Task: estimate the RPBE result for Ni in place of an interfacial Al atom in the Al3Sc(111)/Ti(0001) coincidence cell (interfacial solute density of one atom per 0.87 nm², 1:4 surface cells in coincidence at 0°, titanium layer strained by -1.6% and -1.6%) (remark: the same calculation in r2SCAN missed its lab check; an idealized interface, with no sites tried inside the Ti; the conductor would break within itself first).
Answer: change in Griffith work of interfacial separation per solute atom (Rice-Wang, negative if embrittling), solute on the Al3Sc fracture surface 0.24 eV

Q: What does r2SCAN+rVV10 give for the band of the bend of OH bonded to Si (the higher in wavenumber of 2 such; one mode per cell) at the reacting site after the step O-H* + SiMe3(OMe) → O-SiMe2(OMe)* + CH4 on α-cristobalite SiO2(101) with 4.9 single silanols per nm² (1.6 nm² cell) (remark: such values missed their lab check in r2SCAN+rVV10; the product may have lower forms)?
A: The ω_harm is 1077 cm^-1 and the harmonic wavenumber ν̃ of the deuterated analogue (D instead of H) is 814 cm^-1.

Task: estimate the HSE result for the H interstitial near the SiO2/4H-SiC(1-100) interface (1.8 Å deep in the amorphous SiO2 measured from interface #2, number of bonds: 1 to O for charge +1 e, 1 to C for charge -1 e) (remark: one site in one model; the H stays a proton, with its electrons on the stack's own atoms; this method missed its lab check).
Answer: C-13 Fermi-contact coupling constant of the atom with the highest spin density, charge state 0 103.0 MHz

Task: estimate the optB88-vdW//rev-vdW-DF2 result for NH3 on acac-precovered Mo(321) (1.8 acac/nm²) (1.67 nm² cell, acac: acetylacetonate) (remark: the same calculation in rev-vdW-DF2 missed its lab check on clean surfaces; the layer has a lower arrangement that the search missed; the clean surface's cell may differ in width).
Answer: change in E_ads with respect to the pristine surface (positive = less strongly bound) 0.01 eV

Q: What does r2SCAN+rVV10 give for the etch step Br2(g) → 2 Br (near the surface, with no covalent bond to it), with none of the surface's bonds parted (the first reaction of Br2 near the Si-Si back bond of (*Si)3SiCl) on Si(111) with one Cl bonded to every outermost Si atom (1.15 nm² surface cell) (remark: not checked against measurements; the path was followed in a higher electronic state)?
A: The energy of reaction, separated reactants to product is 1.91 eV.

Task: estimate the transition-state theory with Eckart tunneling on ωB97M-V//ωB97X-D3(BJ) result for the gas-phase protolysis Zr(OH)3Cl + H2O → Zr(OH)4 + HCl (remark: this method missed its lab check on rates).
Answer: log10 of the per-collision reaction probability at 100 °C in the high-pressure limit -7.4, log10 of the per-collision reaction probability at 200 °C in the high-pressure limit -6.7, log10 of the per-collision reaction probability at 300 °C in the high-pressure limit -6.2 and log10 of the per-collision reaction probability at 400 °C in the high-pressure limit -5.9

Task: estimate the PBEsol ΔSCF on r2SCAN+rVV10 geometries result for a C atom (in C6H14N; bonded to H, N and 2 C; C-N 1.47 Å, C-C 1.53 to 1.54 Å) of the adsorbed product of the step SiH3* → SiH2* + H* (earlier: SiH3(NiPr2) dissociates at its bond to NiPr2) on pristine anatase TiO2(101) (coverage = 0.86/nm2) (remark: not checked against measurements; the product may have lower forms).
Answer: core-level C 1s binding-energy shift (relative to C bonded to H, N and 2 C in gaseous SiH3(NiPr2)) -0.61 eV

Q: What does rev-vdW-DF2 give for the SiH2Cl adsorbate on a tetragonal MoSi2(112) slab with Si termination and a pre-existing Br adlayer of 6.5 atoms nm⁻² (surface cell area 1.24 nm²) (remark: the surface itself rearranges; the layer rearranges into a higher form than its reference, and a lower one may exist; the layer has a lower arrangement that the search missed)?
A: The minimum Si(ads)-Si(surf) bond distance is 2.37 Å, the silicon–hydrogen bond length in the adsorbate is 1.49 Å and the silicon–chlorine bond length in the adsorbate is 2.08 Å.

Q: What does GGA-PBEsol give for the band of the symmetric Rh-C stretch of CH3 bonded to three Rh (one mode per cell) at the reacting site after the step InMe3 → InMe2* + Me* on adsorbate-free Rh(111) (cell area 1.0 nm²) (remark: the product may have lower forms)?
A: The ⟨d⟩ of the stretching bonds is 2.195 Å.

Q: What does r²SCAN give for an O atom (neighbours Ga at 1.92 Å (which has 5 O), Zn at 1.96 Å (4 O), In at 2.09 Å (4 O); 2.94 Å from the defect) at an O vacancy with one H 3.5 Å away (charge 0; as H on metal; the missing O was bonded to 3 In; the metals nearest to the vacant site are In at 2.0 Å, In at 2.3 Å, In at 2.5 Å, In at 2.8 Å and Zn at 3.4 Å) in amorphous phase of In-Ga-Zn-O with 5:1:6 cation stoichiometry (remark: not checked against measurements; a learned potential made the glass; it may ionize in a larger cell; this form is never the stable one in HSE06)?
A: The isotropic component of the ¹⁷O hyperfine tensor is -30.9 MHz, the ¹⁷O hyperfine principal value (smallest in magnitude) is -21.7 MHz, the ¹⁷O hyperfine tensor eigenvalue of second-largest magnitude is -22.2 MHz and the principal ¹⁷O hyperfine coupling constant of largest magnitude is -48.8 MHz.

Q: What does PBEsol ΔSCF on r2SCAN+rVV10 geometries give for a Zr atom (bonded to 4 N, and to Cu of the surface) of intact adsorbed Zr(NEtMe)4 on bare Cu(111) (coverage 0.67 per nm²) (remark: its lab check passed, but had no case like this; its calibration, in a metal, may not carry over; less sure for a transition metal in a compound)?
A: The Zr 3d5/2 binding energy (referenced to the Fermi level, calibrated to one measured line) is 180.21 eV.

Task: estimate the r2SCAN+rVV10//rev-vdW-DF2 result for Si2H6* scission to SiH3SiH2* + H* on Si-terminated CoSi2 (111) precovered by 2.7 C5H5 (Cp) nm⁻² (surface cell area 1.49 nm²) (remark: not checked against measurements; the layer rearranges into a higher form than its reference, and a lower one may exist; the search may have missed a lower arrangement of the layer).
Answer: reaction energy with each species adsorbed separately -0.55 eV